Computed values

With PBE0-D3(BJ)/SMD//B3LYP-D4, we obtain for the aqueous oxidation of the Si-Ge bond of SiH(GeH3)(SiH3)-GeH3 (a cluster model of SiGe) by peracetic acid (3 further explicit waters, etchant at 1 mol/L, one-step oxidation) (remark: this method missed its lab check; ωB97M-V's barriers for Ge and SiGe are far above those from measured etch rates) an overall free-energy barrier ΔG‡ (25 °C, largest climb from the reactants or any earlier minimum) of 108.4 kJ/mol and a log₁₀(k_TST/s⁻¹) per bond (25 °C, [etchant] = 1 M) of -6.2. Calculations on the aqueous cleavage of the Ge-O bond of Ge(OH)3-OGeH3 (a cluster model of GeO2) by HF2⁻ (3 further explicit waters, etchant at 1 mol/L, associative path) with r2SCAN-D4/SMD//B3LYP-D4 (remark: this method missed its lab check) yield an overall free-energy barrier ΔG‡ (25 °C, largest climb from the reactants or any earlier minimum) of 30.4 kJ/mol and a log₁₀(k_TST/s⁻¹) per bond (25 °C, [etchant] = 1 M) of 7.5. Calculations on Si–O bond scission in Si(CH3)2(OH)–OH (low-k SiCOH cluster model) by HF together with H3O⁺ in water (3 further explicit waters, etchant at 1 mol/L, its parts already together, direct path with no adduct) with PBE0-D3(BJ)/SMD//B3LYP-D4 (remark: this method missed its lab check) yield an overall free-energy barrier ΔG‡ (25 °C, largest climb from the reactants or any earlier minimum) of 60.3 kJ/mol and a log10(k_Eyring/s⁻¹) per bond at 25 °C with 1 mol/L pre-associated etchant of 2.2. Calculations on the aqueous-phase reaction of OH⁻ with the hydrogen-terminated Si9 cluster of Si(100) that cleaves the Si(OH)-Si bond under the surface dimer (3 further explicit waters, etchant at 1 mol/L, associative path) with PBE0-D3(BJ)/SMD//B3LYP-D4 (remark: this method missed its lab check) yield an overall free-energy barrier ΔG‡ (25 °C, largest climb from the reactants or any earlier minimum) of 59.8 kJ/mol and a log₁₀(k_TST/s⁻¹) per bond (25 °C, [etchant] = 1 M) of 2.3. Calculations on the aqueous cleavage of the Si-C bond of SiF-CH2 at a corner of the cage Si4(CH2)6, whose other corners bear H (a cluster model of SiC) by water (3 further explicit waters, in pure water, associative path) with ωB97M-V/SMD//B3LYP-D4 (remark: this method missed its lab check) yield an overall free-energy barrier ΔG‡ (25 °C, largest climb from the reactants or any earlier minimum) of 190.1 kJ/mol and a per-bond log10 TST rate (rate in s⁻¹) in water alone at T = 25 °C of -20.5. With r2SCAN-D4/SMD//B3LYP-D4, we obtain for the aqueous oxidation of the Ge-Si bond of GeH-Si at a corner of a ten-atom cage cut from silicon and capped with H, as on a (111) face, with Si elsewhere (a cluster model of SiGe) by peracetic acid (3 further explicit waters, etchant at 1 mol/L, an alternative to the lowest path found, one-step oxidation) (remark: this method missed its lab check; ωB97M-V's barriers for Ge and SiGe are far above those from measured etch rates) an overall free-energy barrier ΔG‡ (25 °C, largest climb from the reactants or any earlier minimum) of 73.5 kJ/mol. Calculations on Si(OH)3–OSiH3 + H2O (aqueous Si–O cleavage, SiO2 cluster model) (4 further explicit waters, in pure water, associative path) with ωB97M-V/C-PCM//B3LYP-D4 (remark: this method missed its lab check) yield an overall free-energy barrier ΔG‡ (25 °C, largest climb from the reactants or any earlier minimum) of 99.0 kJ/mol and a per-bond log10 TST rate (rate in s⁻¹) in water alone at T = 25 °C of -4.6. With PBE0-D3(BJ)/SMD//B3LYP-D4, we obtain for the aqueous-phase oxidation of Ge(SiH3)(OH)2-SiH3 (a model cluster for SiGe) with H2O2 at the Ge-Si bond (3 further explicit waters, etchant at 1 mol/L, a second alternative to the lowest path found, multistep oxidation) (remark: this method missed its lab check; ωB97M-V's barriers for Ge and SiGe are far above those from measured etch rates) an overall free-energy barrier ΔG‡ (25 °C, largest climb from the reactants or any earlier minimum) of 84.3 kJ/mol. Calculations on the aqueous reaction Si(NH2)2F-NHSiH3 + OH⁻ (Si–N scission, SiN_x cluster model) (no further explicit waters, etchant at 1 mol/L, associative path) with DLPNO-CCSD(T)/CBS//B3LYP-D4 plus ωB97M-V/SMD solvation (remark: this method missed its lab check; with so few waters the separated reactants lie too high, so the etchant seems too reactive; ωB97M-V's Si-N barriers are far below those from measured etch rates) yield an overall free-energy barrier ΔG‡ (25 °C, largest climb from the reactants or any earlier minimum) of 72.9 kJ/mol and a log₁₀(k_TST/s⁻¹) per bond (25 °C, [etchant] = 1 M) of 0.0. With ωB97M-V/SMD//B3LYP-D4, we obtain for the aqueous cleavage of the Si-O bond of Si-OH at a corner of the cage Si4O6, whose other corners bear H (a cluster model of SiO2) by H3PO4 (3 further explicit waters, etchant at 1 mol/L, associative path) (remark: this method missed its lab check) an overall free-energy barrier ΔG‡ (25 °C, largest climb from the reactants or any earlier minimum) of 52.6 kJ/mol, a log₁₀(k_TST/s⁻¹) per bond (25 °C, [etchant] = 1 M) of 3.6 and a log10 of the dilute-limit bimolecular TST rate constant per bond in M⁻¹ s⁻¹ at 25 °C of 3.6. With ωB97M-V/C-PCM//B3LYP-D4, we obtain for the aqueous cleavage of the Si-O bond of SiF2-O in the ring SiF2O(SiH2O)4 (a cluster model of SiO2) by HF2⁻ (3 further explicit waters, etchant at 1 mol/L, associative path) (remark: this method missed its lab check) an overall free-energy barrier ΔG‡ (25 °C, largest climb from the reactants or any earlier minimum) of 30.2 kJ/mol and a log₁₀(k_TST/s⁻¹) per bond (25 °C, [etchant] = 1 M) of 7.5. With ωB97M-V/SMD//B3LYP-D4, we obtain for the aqueous cleavage of the Si-O bond of Si((CH2)3NH2)(OH)2-OSiH3 (a cluster model of a low-k film or a silane's monolayer) by HF2⁻ (3 further explicit waters, etchant at 1 mol/L, associative path) (remark: this method missed its lab check) an overall free-energy barrier ΔG‡ (25 °C, largest climb from the reactants or any earlier minimum) of 51.6 kJ/mol, a log₁₀(k_TST/s⁻¹) per bond (25 °C, [etchant] = 1 M) of 3.8 and a log10 of the dilute-limit bimolecular TST rate constant per bond in M⁻¹ s⁻¹ at 25 °C of 5.3. Calculations on silicon–carbon bond scission by the HF2⁻ ion in water for SiC or SiCO modeled as the cluster Si(OH)3-CH2SiH3 (2 further explicit waters, etchant at 1 mol/L, associative path) with ωB97M-V/C-PCM//B3LYP-D4 (remark: this method missed its lab check) yield an overall free-energy barrier ΔG‡ (25 °C, largest climb from the reactants or any earlier minimum) of 141.5 kJ/mol and a log₁₀(k_TST/s⁻¹) per bond (25 °C, [etchant] = 1 M) of -12.0. Calculations on the aqueous cleavage of the Si-O bond of SiF3-OSi(OH)3 (a cluster model of SiO2) by water (helped by NH4⁺) (3 further explicit waters, etchant at 1 mol/L, associative path) with LC-ωPBE-D3(BJ)/SMD//B3LYP-D4 (remark: this method missed its lab check) yield an overall free-energy barrier ΔG‡ (25 °C, largest climb from the reactants or any earlier minimum) of 43.2 kJ/mol and a log₁₀(k_TST/s⁻¹) per bond (25 °C, [etchant] = 1 M) of 5.2. Calculations on the oxidation of the Si–H bond in the silicon cluster model Si(SiH3)2(OH)–H by HO2⁻ in aqueous solution (3 further explicit waters, etchant at 1 mol/L, multistep oxidation) with r2SCAN-D4/SMD//B3LYP-D4 (remark: this method missed its lab check) yield an overall free-energy barrier ΔG‡ (25 °C, largest climb from the reactants or any earlier minimum) of 31.7 kJ/mol and a log₁₀(k_TST/s⁻¹) per bond (25 °C, [etchant] = 1 M) of 7.2. With ωB97M-V/C-PCM//B3LYP-D4, we obtain for the aqueous cleavage of the Si-Si bond of Si(OH)3-SiH3 (a cluster model of silicon) by HF2⁻ (4 further explicit waters, etchant at 1 mol/L, associative path) (remark: this method missed its lab check) an overall free-energy barrier ΔG‡ (25 °C, largest climb from the reactants or any earlier minimum) of 45.2 kJ/mol and a log₁₀(k_TST/s⁻¹) per bond (25 °C, [etchant] = 1 M) of 4.9.